Q: What does optB88-vdW//rev-vdW-DF2 give for the reaction BHOC(CF3)(CHC(CF3)(O))* → BOC(CF3)(CHC(CF3)(O))* + H* on Cu(111) (remark: not checked against measurements)?
A: The reaction energy for separately adsorbed reactants and products is 0.12 eV.

Task: estimate the r2SCAN+rVV10//rev-vdW-DF2 result for the reaction CH3OH* → CH2OH* + H* on Rh(111) (remark: not checked against measurements; the slab's lower magnetic state isn't used).
Answer: reaction energy for separately adsorbed reactants and products -0.22 eV

Q: What does rev-vdW-DF2 give for the elementary step C2H6* → 2CH3* on the Mo(321) surface (remark: not checked against measurements)?
A: The reaction energy for separately adsorbed reactants and products is -1.05 eV.

Q: What does rev-vdW-DF2 give for CH3N(C)CH2* dissociation into CH3NC* and CH2* on the Al/Co-terminated CoAl(110) surface (remark: not checked against measurements)?
A: The reaction energy for separately adsorbed reactants and products is -0.28 eV.

Task: estimate the r2SCAN+rVV10 result for the reaction Hf(NMe2)4 → HfC8H24N4(H)* (in which the surface's O-H bond parts, with what it took from the surface in brackets; Hf(NMe2)4 = tetrakis(dimethylamido)hafnium) at a full inhibitor layer of benzenethiol (bound by PhSH + OH* → C6H5S* + H2O; 4.2 per nm²), less one molecule per cell, on a-HfO2 (6.7 OH/nm²) (slab cell with a surface area of 1.19 nm²) (remark: not checked against measurements; one patch of a glass that a learned potential made).
Answer: adsorbed-product state energy with respect to the isolated reactants -1.73 eV

Task: estimate the r2SCAN+rVV10//rev-vdW-DF2 result for the elementary step Ta(NH)Br2* → Ta(HBr)NBr* on the N termination of ε-TaN(10-11) (remark: this method puts whole depositions too far uphill).
Answer: reaction energy for separately adsorbed reactants and products 2.42 eV

Q: What does rev-vdW-DF2 give for SiBr2Cl2* → SiBr2Cl* + Cl* on the Si-terminated NbSi2(10-12) surface (remark: not checked against measurements)?
A: The reaction energy for separately adsorbed reactants and products is -1.37 eV.

Q: What does optB88-vdW//rev-vdW-DF2 give for the decomposition of chemisorbed or physisorbed HCHO to surface-bound HCO and H on Hf/N-terminated HfN(100) (remark: not checked against measurements; the program warned about an electronic state)?
A: The reaction energy for separately adsorbed reactants and products is 0.52 eV.

Q: What does optB88-vdW//rev-vdW-DF2 give for the reaction Si(CH3)2(N(C(CH3)(NCH3))(CH3))* → Me-amd* + Si(CH3)2* on Ni(111) (Me-amd: N,N'-dimethylacetamidinate) (remark: not checked against measurements)?
A: The reaction energy for separately adsorbed reactants and products is 0.09 eV.

Task: estimate the HSE06-D3(BJ)//r2SCAN+rVV10 result for the etch step (*Si)SiH2F → *SiF + SiH2(g) (SiH2 leaving) on Si(111) with one H bonded to every outermost Si atom (A = 1.15 nm² per surface cell) (remark: r2SCAN+rVV10 missed its lab check on desorption; a structure isn't fully relaxed).
Answer: reaction energy with the separated products as the final state 3.16 eV

Q: What does r2SCAN+rVV10 give for the reaction [C5H7O2]* + Ru(chd)(CO)3 → [C5H7O2]Ru(chd)(CO)2* + CO (Ru(chd)(CO)3 = tricarbonyl(1,3-cyclohexadiene)ruthenium) at a full inhibitor layer of acetylacetone (enol) (bound by Hacac → C5H7O2* + ½ H2; 2.5 per nm²), less one molecule per cell, on clean (0001) surface of ruthenium (slab cell with a surface area of 1.57 nm²) (remark: not checked against measurements)?
A: The adsorbed-product state energy with respect to the isolated reactants is -1.26 eV and the overall reaction energy, separated reactants to separated products is 0.64 eV.

Q: What does optB88-vdW//rev-vdW-DF2 give for the dissociation of adsorbed CHC(CF3)O into adsorbed CC(CF3)O and H on Ir(111) (remark: not checked against measurements)?
A: The reaction energy for separately adsorbed reactants and products is 0.19 eV.